A (112̄0)-oriented surface of CNNb₂Ta₂ in P3m1, #156 (7.8 Å film) was studied in r²SCAN, where its work function Φ equals 3.49 eV. Within GGA-PBEsol, a (112̄0)-cut slab of GeNi₃Si (about 8 Å thick (on the ordered crystal's own axes), with Pd for the outermost Ge) is found to have a DOS near E_F (about ±0.2 eV) of 0.766 states/eV per atom. A (100)-oriented surface of AlCu₂InTe₄ in I4̄, #82 (9.1 Å film) was studied in r2SCAN+D4, where its IP equals 4.86 eV. As_Se (2-fold site) in Ge₂Na₂Se₆Zn in Fmmm, #69 (1 in 24) was studied in GGA-PBEsol, where its net μ_spin per cell equals 1 μ_B and its maximum local spin moment equals 0.362 μ_B. A (112̄0)-oriented surface of KO₂Y in P6₃/mmc, #194 (8.6 Å film) was studied in r²SCAN, where its electron affinity equals 0.79 eV. In_Sn (next to 6 S) in NbS₅SeSn₂ in P1, #1 (1 in 8) was studied in HSE06+D3(BJ), where its DOS near E_F (about ±0.4 eV) equals 0.144 states/eV per atom. Within r²SCAN, SSe₃Te₂Y₄ in C2, #5 is found to have a Θ_D (elastic) of 238.6 K. Al_Sn (site 1 of 3) in Cu₃Sn₄Sr₂Zn in C222, #21 (1 in 12) was studied in HSE, where its ΔE_sub equals 0.19 eV. Mn2Au3Al in P4mm was studied in optB88-vdW, where its DOS near E_F (about ±0.2 eV) equals 0.513 states/eV per atom, its spin polarization near the Fermi level equals -39.65 % and its maximum local spin moment equals 4.082 μ_B. Within HSE, Al₄Ba₂GeSi₃ in P4̄m2, #115 is found to have a DOS near E_F (about ±0.4 eV) of 0.271 states/eV per atom. A (110)-oriented surface of C₅Ti₆ in C2/m, #12 (4.4 Å film) was studied in vdW-DF3-opt1 (remark: doubtful: it includes the strain energy of another functional's geometry), where its specific surface energy equals 3.15 J m⁻². As_Bi in Bi₂CsKPb₂ in Cm, #8 (1 in 12) was studied in r²SCAN (remark: doubtful: a label or description may not fit the structure that was computed), where its a equals 12.18 Å. As_S in K₂Li₂SSe in P4mm, #99 (1 in 4) was studied in r²SCAN, where its ΔE_sub equals 3.12 eV. Within rSCAN, a sheet of Ge2STe in Pmc21 (2 layers) (remark: doubtful) is found to have an IP of 4.52 eV. Within SCAN, a neutral Te-on-Pb antisite (site 2 of 3) in Pb5SnTe6 in P2/m (24-atom cell, from the pure elements) (remark: doubtful: it includes the strain energy of another functional's geometry) is found to have a formation energy of 1.82 eV. The (110) surface of Ni3Cu in P4/mmm (8.7 Å film) was studied in vdW-DF-cx, where its work function Φ equals 4.79 eV. A (010)-oriented surface of AlTa₃ in Cmcm, #63 (4.7 Å film) was studied in HISS+SOC, where its DOS near E_F (about ±0.2 eV) equals 0.637 states/eV per atom. Within MACE-MPA-0 (machine-learned potential), P_Se (site 3 of 3) in Mg₃S₅Se₃Zn₅ in Pm, #6 (1 in 6) is found to have a ΔE_sub of 1.54 eV. V_Cs⁰ in Cs₂UBr₆ (cesium hexabromouranate(IV)) in Fm3̄m, #225 (36-atom cell, from the pure elements) was studied in r²SCAN (remark: doubtful: it includes the strain energy of another functional's geometry), where its formation energy equals 3.01 eV. A neutral Ni vacancy in WPt2Ni2 in C2/m (30-atom cell) was studied in HSE, where its DOS near E_F (about ±0.4 eV) equals 0.502 states/eV per atom. Within r²SCAN, CaGe₂PdRh in I4̄m2, #119 is found to have an a of 4.178 Å and a c of 10.42 Å. Within LDA, a (110)-oriented surface of FeGa₅Ru₄ in P4/mmm, #123 (8.4 Å film) is found to have a work function Φ of 4.83 eV. Ga₃In₃P₄Sb₂ in Cm, #8 was studied in MACE-MPA-0 (machine-learned potential), where its VRH shear modulus G equals 27.76 GPa, its E_Hill equals 71.95 GPa, its highest zone-center phonon frequency of the computed cell equals 325.1 cm-1, its ΔH_mix relative to Ga₃P₂Sb (Cm) and In₃P₂Sb (Cm) equals 6.212 meV per atom, its ν_H equals 0.296 and its Vickers hardness H_V from an empirical formula equals 4.191 GPa. Within GGA-PBEsol, a (111)-oriented surface of Br₆Cs₂Mn in Fm3̄m, #225 (12.2 Å film) is found to have an IP of 5.91 eV. MnS₄TiV in Cm, #8 was studied in r²SCAN, where its net magnetic moment μ equals 1.14 μ_B/atom. Within GGA-PBEsol, CuInCl4 in I-4 is found to have a B_0 of 6 GPa. Within r²SCAN, KIO₃ (potassium iodate) in R3c, #161 is found to have an a of 6.289 Å and a c of 15.57 Å. Zn_Ag⁰ (site 3 of 5) in Ag₁₂GaZn₃ in P4/mmm, #123 (32-atom cell) was studied in r²SCAN, where its average nearest-neighbor outward relaxation at the defect site equals -0.035 Å and its maximum host-atom displacement equals 0.056 Å. Within HSE, Hg3Zn2S5 in Cm is found to have a V/N of 23.4 A^3/atom. SrCaN4 in C2 was studied in PBEsol+U, where its DOS near E_F (about ±0.4 eV) equals 0.444 states/eV per atom. Within SevenNet-l3i5 (machine-learned potential), As substituting for Sb (5-fold site) in a sheet of InSb2S4F (1 in 8) is found to have a ΔE_sub of 0.24 eV. Within optB86b-vdW, Si_P in GaInPSb in P3m1, #156 (1 in 9) (remark: doubtful: it includes the strain energy of another functional's geometry) is found to have a ΔE_sub of 1.12 eV.